Simulation summary

- tetragonal Rh₂Cd₂Tl (P4/mmm): r²SCAN theoretical density 10.82 g/cm3, energy relative to the most stable decomposition products 45 meV atom⁻¹, cohesive energy (E_coh) 3.12 eV per atom, total DOS at the Fermi energy 0.41 per eV per atom
- rhombohedral GdCo(NH₂)₆ (R3̄): r2SCAN+rVV10 theoretical density 3.47 g/cm3, energy relative to the most stable decomposition products 51 meV atom⁻¹, cohesive energy (E_coh) 3.73 eV per atom
- orthorhombic Li₆SiCl₂ (Immm): r²SCAN theoretical density 1.34 g/cm3, cohesive energy (E_coh) 2.76 eV per atom
- trigonal Pb₂BrF₃ (P31m): GGA-PBE theoretical density 7.21 g/cm3, energy relative to the most stable decomposition products 27 meV atom⁻¹, cohesive energy (E_coh) 3.78 eV per atom